DFT results

NbPdSe5 (Cmcm)
functional: r2SCAN+rVV10
nearest neighbours (Pd–Se): 2.50 Å
nearest neighbours (Nb–Se): 2.63 Å

Tl3TmSe3 (P21/m)
functional: r2SCAN+rVV10
nearest neighbours (Tm–Se): 2.80 Å
nearest neighbours (Tl–Se): 2.99 Å

AgAu2Zn2 (C2/m)
functional: r2SCAN
nearest neighbours (Zn–Zn): 2.67 Å
nearest neighbours (Au–Zn): 2.69 Å
nearest neighbours (Ag–Zn): 2.76 Å

Y8NiSn2 (C2/m)
functional: r2SCAN
nearest neighbours (Y–Ni): 2.69 Å
nearest neighbours (Y–Sn): 3.14 Å

Y5GaAl4 (P4/mmm)
functional: r2SCAN
nearest neighbours (Y–Ga): 3.09 Å
nearest neighbours (Y–Al): 3.12 Å

CrSiSe2F (P4/mmm)
functional: r2SCAN
nearest neighbours (Si–F): 1.84 Å
nearest neighbours (Si–Se): 2.44 Å
nearest neighbours (Cr–Se): 3.06 Å

Ta2NiAs (Amm2)
functional: r2SCAN
nearest neighbours (Ni–As): 2.27 Å
nearest neighbours (Ta–Ni): 2.58 Å

Ag8SeCl6 (R-3)
functional: r2SCAN
nearest neighbours (Ag–Cl): 2.58 Å
nearest neighbours (Ag–Se): 2.70 Å

Fr2N2Br (C2/m)
functional: r2SCAN+rVV10
nearest neighbours (N–N): 1.17 Å
nearest neighbours (Fr–N): 3.17 Å
nearest neighbours (Fr–Br): 3.65 Å

C8H7NS (P21)
functional: r2SCAN+rVV10
nearest neighbours (C–H): 1.08 Å
nearest neighbours (C–N): 1.16 Å
nearest neighbours (C–C): 1.39 Å
nearest neighbours (C–S): 1.67 Å

Na2HoPuTe4 (P2/m)
functional: r2SCAN+rVV10
nearest neighbours (Ho–Te): 3.07 Å
nearest neighbours (Pu–Te): 3.13 Å
nearest neighbours (Na–Te): 3.19 Å

Ca2Mg2PuN4 (C2/m)
functional: r2SCAN
nearest neighbours (Mg–N): 2.11 Å
nearest neighbours (Pu–N): 2.35 Å
nearest neighbours (Ca–N): 2.48 Å